Simulation summary

## ZrTe2 [P-3m1], -0.75% biaxial strain in the (0001) plane
LDA results
lowest optical phonon frequency at Γ (imaginary shown as negative): 103.8 cm^-1